Computed values

HSE06 predicts that a Ge DB (three Ge back bonds) with the DB atom replaced by N near the GeO2/Ge(001) interface (1.4 Å into the Ge from interface 2) (remark: one site in one model; this method missed its lab check) has a 0/-2 trap level above the germanium valence band edge of 0.38 eV.

harmonic transition-state theory on optB88-vdW//rev-vdW-DF2 gives the dissociation of adsorbed CH3CHCCHCCHCH into adsorbed CH3CCCHCCHCH and H on the Co/Si-terminated CoSi2(110) surface (remark: the same calculation in rev-vdW-DF2 missed its lab check on barriers) a log10(kf/s⁻¹) at 200 °C of 0.6, a log10(kf/s⁻¹) at 300 °C of 2.7, a log10(kf/s⁻¹) at 400 °C of 4.3 and a log10 of the reverse rate constant in s⁻¹ at 300 °C, per site at unit coverages of 8.2.

r²SCAN gives the Si_Hf–Sn_Hf center in baddeleyite-type HfO2 (in its lowest form at each charge) (remark: not checked against measurements) a lowest principal elastic dipole moment at charge 0 (positive sign: defect expands the lattice) of -8.5 eV, an intermediate eigenvalue of the elastic dipole tensor in charge state 0 (positive for lattice expansion) of 0.0 eV and a largest principal value of the elastic dipole tensor in charge state 0 (positive for lattice expansion) of 12.8 eV.

RPBE gives a vacant oxygen site near the boundary between (001)-oriented SnO and its amorphous Al2O3 overlayer (6.0 Å into the amorphous Al2O3 from interface 1, total charge 0, reaction: the O vacancy + H2 → 2 H on its cations) (remark: one path at one site in one model; not checked against measurements) a forward reaction barrier of 0.55 eV, an activation energy for the reverse reaction, Ea,r of 1.82 eV and an energy of reaction (final minus initial state) of -1.28 eV.

transition-state theory with Eckart tunneling on PW6B95-D3(BJ)//ωB97X-D3(BJ) predicts that the gas-phase abstraction MoO2(acac)2 + OH → MoO2(CH3C(O)CHC(CH2)O)(acac) + H2O (acac: acetylacetonate) (remark: not checked against measurements; overstated, as the saddle lies below the reactants) has a base-10 logarithm of the limiting high-pressure rate constant k∞ in cm³ molecule⁻¹ s⁻¹ at 100 °C of -11.5, a base-10 logarithm of the limiting high-pressure rate constant k∞ in cm³ molecule⁻¹ s⁻¹ at 200 °C of -11.9, a base-10 logarithm of the limiting high-pressure rate constant k∞ in cm³ molecule⁻¹ s⁻¹ at 300 °C of -12.2 and a base-10 logarithm of the limiting high-pressure rate constant k∞ in cm³ molecule⁻¹ s⁻¹ at 400 °C of -12.3.

r2SCAN+rVV10//rev-vdW-DF2 predicts that cyclo[C(CH3)(SiI2)CHCHCHCH](ads) → cyclo[C(CH3)(SiI)CHCHCHCH](ads) + I(ads) on Si-terminated ZrSi2(021), axes ordered c < a < b (remark: the same calculation in rev-vdW-DF2 missed its lab check; the saddle has no imaginary mode on a rigid slab; the barrier may be too low, as DFT didn't follow the whole path) has an ETS − EIS, with the adsorbed reactant as initial state of 0.33 eV.

optB88-vdW//rev-vdW-DF2 gives AlH(CH3)2* dissociation to Al(CH3)2* and H* on the Al/Rh-terminated RhAl(110) surface at a preadsorbed Cl coverage of 5.9 nm⁻² (1.01 nm² cell) (remark: this method puts whole depositions too far uphill; a bond is so stretched that an adsorbate may be little more than its pieces; the layer rearranges into a higher form than its reference, and a lower one may exist; it may split as it lands) a reaction energy relative to isolated adsorbed species, without coadsorbate interactions of -0.09 eV.

HSE06 gives the Si_Hf–O_i center in HfZrO4 (Pc) (polar orthorhombic phase, Hf and Zr in alternate (001) planes, charge -1, spin 1/2, about C1 symmetry, nucleus: Hf with 7 O at 2.04 to 2.22 Å, 3.42 Å from the atom with the most spin) (remark: this charge is never the stable one; the isotropic part lacks core polarization) an isotropic hyperfine coupling constant of ¹⁷⁷Hf of -9.28 MHz and a ¹⁷⁷Hf anisotropic hyperfine parameter b (A∥ = a + 2b) of 1.19 MHz.

HSE06 predicts that the O interstitial near the amorphous Al2O3/bixbyite In2O3(001) interface (2.7 Å into the amorphous Al2O3 from interface 2, bonded to 1 Al + 1 In + 1 O at charge +2, bonded to 3 Al at charge -2, Fermi level at the VBM of bixbyite In2O3, against O2 molecules) (remark: one site in one model; not converged with the cell's size; its depth differs with its charge; not checked against measurements) has a defect formation energy in charge state +2 of -1.75 eV.

DD-PBE0 on HSE06 geometries gives C on N's site next to Li on Al's site in wurtzite AlN (P63mc) (charge 0, spin 1/2, about Cs symmetry, nucleus: N with 1 C at 1.55 Å and 3 Al at 1.87 to 2.04 Å, 1.55 Å from the atom with the most spin) (remark: this charge is never the stable one) an isotropic part of the nitrogen-14 hyperfine tensor of 0.69 MHz, a ¹⁴N anisotropic hyperfine constant b (A∥ = a + 2b) of 5.00 MHz, an e²Qq/h (¹⁴N) of 3.75 MHz and an atomic spin population (Voronoi partitioning) of 0.087 electrons.

LAK with a full core hole on r2SCAN geometries gives an O atom (neighbours Ga at 1.88 Å (which has 5 O), In at 2.06 Å (6 O), In at 2.17 Å (6 O); 3.12 Å from the defect) at an O vacancy (charge 0; the missing O was bonded to 3 Ga; nearest metals Ga at 1.5 Å, Ga at 1.5 Å, Ga at 2.4 Å, Ga at 3.0 Å and Ga at 3.0 Å) in amorphous In-Ga-O with In:Ga = 1:2 (1 eV broadening, energy scale calibrated to ZnO's measured peak) (remark: such values missed their lab check; a learned potential made the glass) an O K-edge XANES peak energy (peak 5 of 5) of 546.1 eV.

r²SCAN gives the W-F pair (W on Mo's site and F off-centre on a vacant Mo site) in Mo (Im-3m) (108-site supercell, 4.29 Å apart, on lattice sites 5.23 Å apart, sharing 1 host neighbour, F beside 5 Mo) an excess relaxation volume of the pair over the two separated defects combined of 0.0 Å3, a max. displacement of a matrix atom of 0.08 Å, a Bader charge on W of -0.15 e, a closest W-Mo contact of 2.68 Å, an off-center displacement of W of 0.01 Å and a Bader charge on F of -0.79 e.

r²SCAN predicts that O_i in Zn4SeS3 (P-43m) (an ordered alloy) has a Bader charge of the O atom in charge state +1 of -1.21 e, a Bader charge of the O atom in charge state 0 of -1.20 e and a Bader charge of the O atom in charge state -2 of -1.29 e.

r²SCAN gives a Ga atom (bonded to 4 O; 2.86 Å from the defect) at an O vacancy holding one H (charge +1; as H on metal; the missing O was bonded to 2 Ga and 1 Zn; nearest metals Ga at 1.8 Å, Ga at 1.9 Å, Zn at 2.2 Å, Ga at 2.9 Å and Zn at 3.4 Å) in amorphous In-Ga-Zn oxide (In:Ga:Zn = 1:3:2) (remark: not checked against measurements; a learned potential made the glass; without the cell's charged background, about 0.2 eV higher per unit of positive charge; with the core hole its sign may differ) a Ga 1s binding energy shift in the initial-state approximation, relative to the Ga mean in the pristine film of 0.06 eV and an initial-state ΔBE(Ga 1s) vs. the same atom without the defect of 0.14 eV.

PBEsol on HSE06 geometries gives the C_P–P_In center in InP (charge 0, spin 1/2, about Cs symmetry, nucleus: P with 1 C at 1.79 Å and 2 P at 2.37 to 2.38 Å, part of the defect, 2.6 Å from the atom with the most spin) an atomic spin population (Voronoi partitioning) of 0.145 electrons.

HISS gives the Sn_Si–Cu_i center in Si (net spin 0 μB at charge +1 and 1 μB at charge 0) (remark: depends on the cell's size; this method missed its lab check) a transition level ε(+1/0) measured from the VBM of 1.35 eV and a transition level ε(+1/0) measured down from the CBM of 0.07 eV.

rev-vdW-DF2//r2SCAN+rVV10 gives the reaction O-H* + Si2Cl6 → O-Si(SiCl3)Cl2* + HCl (first ligand exchange; SiCl3 = trichlorosilyl) on dried amorphous SiO2, with strained, exposed Si and 1.4 free OH per nm² (1.45 nm² cell) (remark: r2SCAN+rVV10 missed its lab check on barriers; includes a rearrangement after desorption; may bind too strongly, as part of the slab is held; one patch of a glass that a learned potential made) an effective activation barrier E_eff (maximum height of any state above any preceding state, desorption included) of 0.89 eV.

r²SCAN predicts that C migration by the interstitial mechanism in WN (Pm-3m) (on the way C takes a site of N and pushes that atom out, at the highest saddle for diffusion in three dimensions, C next to 1 N) has a lower vibrational energy ħω of C perpendicular to the migration path (host atoms fixed) of 89 meV and a higher vibrational energy ħω of C perpendicular to the migration path (host atoms fixed) of 142 meV.

PBE0-D3(BJ)/SMD//B3LYP-D4 with 12 explicit outer waters gives the aqueous equilibrium [Mn(H3SiO4)(H2O)5]⁺ + H3SiO4⁻ ⇌ [Mn(H3SiO4)2(H2O)4] + H2O (ligand, in any protonation state: silicate) (remark: the same calculation in ωB97M-V/SMD missed its lab check; the method's mean absolute error on like measurements is 3.3 log units) a log stability constant (log₁₀ K) at 25 °C of 1.6.

r²SCAN gives an O atom (bonded to 2 In and 2 Zn; 3.42 Å from the defect) at an O vacancy holding one H (charge -1; as H on metal; the missing O was bonded to 4 In; nearest metals In at 2.0 Å, In at 2.2 Å, In at 2.3 Å, In at 2.6 Å and Zn at 3.5 Å) in amorphous In-Zn-O with In:Zn = 2:1 (remark: not checked against measurements; a learned potential made the glass; it may ionize in a larger cell; metals trap two of the electrons, and in HSE06 such forms are almost never as stable as charge +1; without the cell's charged background, about 0.2 eV higher per unit of positive charge; with the core hole its sign may differ) an O 1s binding energy shift in the initial-state approximation, relative to the O mean in the pristine film of 0.54 eV and an initial-state ΔBE(O 1s) vs. the same atom without the defect of -0.09 eV.

r2SCAN with HSE06 band edges predicts that W_Zr in zircon-type ZrSiO4 has a most positive thermodynamically stable charge state of 2 e.

HSE06-D3(BJ)//r2SCAN+rVV10 predicts that the reaction O-Zr(NEtMe)3* + H2O → O-Zr(NEtMe)2(OH)* + HNEtMe (co-reactant's ligand exchange; following O-H* + Zr(NEtMe)4 → O-Zr(NEtMe)3* + HNEtMe; the grafted Zr is bonded to one O and one OH of the surface) on hydroxylated (0001) surface of hexagonal La2O3 with 10.0 OH groups per nm² (1.20 nm² cell) (remark: r2SCAN+rVV10 missed its lab check on barriers; a higher saddle may lie on the way; the barrier may be largely the molecule's release from another site; the saddle covers only a later part of the step) has an energy barrier measured from the adsorbed state of 0.20 eV, a transition state energy with respect to the isolated reactants of -0.64 eV and a ΔE‡_overall, largest rise from any state to a subsequent one, desorption step included of 1.22 eV.

HISS gives Nb_Mg in MgO (net spin 1 μB at charge +2 and 2 μB at charge +1) (remark: the carrier changes its orbital on the way; from an extrapolated curve; such barriers missed their lab check, and real ones can be far lower) a ΔEb for electron capture, q = +2 (classical, from potential energy curves along the configuration coordinate) of 1.01 eV and an Eb,p (classical, CC diagram, q = +1 before capture) of 1.44 eV.

r2SCAN+rVV10//rev-vdW-DF2 predicts that a SiH2I surface species on the silicon termination of C54-TiSi2(111) with C6H6 preadsorbed at an areal density of 1.7 nm⁻² (1.82 nm² cell) (remark: the same calculation in rev-vdW-DF2 missed its lab check on clean surfaces; the clean surface's cell may differ in width) has a weakening of adsorption relative to the clean surface (positive if weaker) of -0.12 eV.